DFT results

r2SCAN gives rhombohedral Pr4AsS3 in R-3m (no spin) a mass density of 5.99 g cm⁻³ and a DOS at the Fermi level of 0.421 per eV per atom.

r2SCAN+rVV10 predicts that hexagonal InAlO3 (indium aluminum oxide) in P63/mmc has a mass density of 5.84 g cm⁻³, a formation energy ΔE_cp relative to the most competing phases of 31 meV atom⁻¹ and an E_coh of 5.60 eV/atom.

r2SCAN gives orthorhombic Ni2Si a mass density of 7.56 g cm⁻³, a formation energy ΔE_cp relative to the most competing phases of -44 meV atom⁻¹, an E_coh of 5.19 eV/atom and a DOS at the Fermi level of 0.47 per eV per atom. In experiments on it, the density is 7.4 g/cm³ (orthorhombic, 298 K).

r2SCAN predicts that Ca2Cu2HfS5 in C2/m has a mass density of 4.70 g cm⁻³, a formation energy ΔE_cp relative to the most competing phases of 18 meV atom⁻¹ and an E_coh of 4.89 eV/atom.

r2SCAN+U gives orthorhombic SrCrO(BO3) in Pnma a mass density of 4.40 g cm⁻³ and a formation energy ΔE_cp relative to the most competing phases of 50 meV atom⁻¹.

r2SCAN gives Sc5Pd2Al3 in Cmcm a mass density of 4.21 g cm⁻³, a formation energy ΔE_cp relative to the most competing phases of 131 meV atom⁻¹, an E_coh of 4.45 eV/atom and a DOS at the Fermi level of 0.65 per eV per atom.

r2SCAN predicts that B1 ThC has a mass density of 10.49 g cm⁻³, an E_coh of 7.18 eV/atom and a DOS at the Fermi level of 0.387 per eV per atom. Experimentally, ThC (Fm-3m) has a density of 10.67 g/cm³ (NaCl type, x-ray) and a cohesive energy of 7.35 eV per atom (cubic, atomization energy from thermochemical data at 298 K).

vdW-DF-cx gives 3R-TaS2 a mass density of 7.14 g cm⁻³, a formation energy ΔE_cp relative to the most competing phases of 0 meV atom⁻¹ and a DOS at the Fermi level of 0.78 per eV per atom. In the lab, TaS2 (hexagonal) shows a density of 6.86 g/cm³ (298 K).

r2SCAN+rVV10 gives Ag2CdSiS4 in Pmn21 a mass density of 4.60 g cm⁻³, a formation energy ΔE_cp relative to the most competing phases of -7 meV atom⁻¹ and an E_coh of 3.66 eV/atom.

r2SCAN+rVV10 predicts that monoclinic In2Te2S in Cc has a mass density of 5.21 g cm⁻³, a formation energy ΔE_cp relative to the most competing phases of 42 meV atom⁻¹ and an E_coh of 3.17 eV/atom.

r2SCAN+rVV10 gives defect chalcopyrite ZnIn2Se4 a mass density of 5.40 g cm⁻³, a formation energy ΔE_cp relative to the most competing phases of -20 meV atom⁻¹ and an E_coh of 3.26 eV/atom. Experiment gives ZnIn2Se4 (I-4) a density of 5.44 g/cm³ (defect chalcopyrite).

r2SCAN predicts that tetragonal Zn3BeTe4 (zinc beryllium telluride) in I-42m has a mass density of 5.51 g cm⁻³, a formation energy ΔE_cp relative to the most competing phases of 7 meV atom⁻¹ and an E_coh of 2.70 eV/atom.

r2SCAN gives monoclinic Zr4Zn2O (zirconium zinc oxide) in C2/m a mass density of 6.92 g cm⁻³, a formation energy ΔE_cp relative to the most competing phases of 26 meV atom⁻¹, an E_coh of 5.09 eV/atom and a DOS at the Fermi level of 0.87 per eV per atom.

r2SCAN gives tetragonal Zr2Si (zirconium silicide) in I4/mcm a mass density of 6.01 g cm⁻³, a formation energy ΔE_cp relative to the most competing phases of -46 meV atom⁻¹, an E_coh of 6.17 eV/atom and a DOS at the Fermi level of 0.44 per eV per atom. When Zr2Si (I4/mcm) is measured, the density is 5.99 g/cm³ (tetragonal, theoretical density).

r2SCAN gives Li2Tl in Cmcm a mass density of 6.37 g cm⁻³, a formation energy ΔE_cp relative to the most competing phases of -9 meV atom⁻¹, an E_coh of 2.02 eV/atom and a DOS at the Fermi level of 0.27 per eV per atom.

r2SCAN+rVV10 gives orthorhombic BiSc3Te2 (bismuth scandium telluride) in Cmcm a mass density of 6.36 g cm⁻³, a formation energy ΔE_cp relative to the most competing phases of -5 meV atom⁻¹, an E_coh of 4.58 eV/atom and a DOS at the Fermi level of 0.51 per eV per atom.

r2SCAN+rVV10 gives orthorhombic CdVO3 (cadmium vanadium oxide) in Pnma a mass density of 5.31 g cm⁻³, a formation energy ΔE_cp relative to the most competing phases of -2 meV atom⁻¹ and an E_coh of 5.10 eV/atom.

r2SCAN+rVV10 predicts that cubic LiMgPdSn intermetallic in F-43m has a mass density of 6.38 g cm⁻³, a formation energy ΔE_cp relative to the most competing phases of -38 meV atom⁻¹, an E_coh of 3.44 eV/atom and a DOS at the Fermi level of 0.26 per eV per atom.

r2SCAN+rVV10 gives monoclinic SiSeS in P21/c a mass density of 3.08 g cm⁻³, a formation energy ΔE_cp relative to the most competing phases of 5 meV atom⁻¹ and an E_coh of 4.15 eV/atom. In the lab, SiSeS (phase not stated) shows a density of 2.67 g/cm³ (orthorhombic, shock-synthesised, X-ray density).

r2SCAN gives AuCu3-type YbTl3 a mass density of 12.06 g cm⁻³, a formation energy ΔE_cp relative to the most competing phases of -17 meV atom⁻¹ and an E_coh of 2.36 eV/atom.

r2SCAN gives tetragonal TiTa3C4 (titanium tantalum carbide) in I4/mmm a mass density of 12.19 g cm⁻³, a formation energy ΔE_cp relative to the most competing phases of 0 meV atom⁻¹, an E_coh of 8.19 eV/atom and a DOS at the Fermi level of 0.30 per eV per atom.

r2SCAN gives tetragonal Ba3Fe2O6 (barium iron oxide) in I4/mmm a mass density of 6.02 g cm⁻³, a formation energy ΔE_cp relative to the most competing phases of -16 meV atom⁻¹ and an E_coh of 5.37 eV/atom.

r2SCAN+U+rVV10 predicts that orthorhombic KMnBr3 (potassium manganese bromide) in Pnma has a mass density of 3.95 g cm⁻³ and a formation energy ΔE_cp relative to the most competing phases of -18 meV atom⁻¹. Experiment gives it a density of 3.85 g/cm³ (NH4CdCl3 type, powder, 298 K, pycnometry).

r2SCAN+D4 gives ScTe5 in Cmcm a mass density of 5.57 g cm⁻³, a formation energy ΔE_cp relative to the most competing phases of 61 meV atom⁻¹ and a DOS at the Fermi level of 0.26 per eV per atom.